rutile-type MgH2, -1% uniaxial strain along [110] / PBEsol / v_t (polycrystal) 4.732 km s⁻¹ / θ_D from the mean sound velocity 726.6 K
BeZnS2 (P-4m2), +1% uniaxial strain along [100], other dimensions held / PBEsol / average electron effective mass 0.41 m0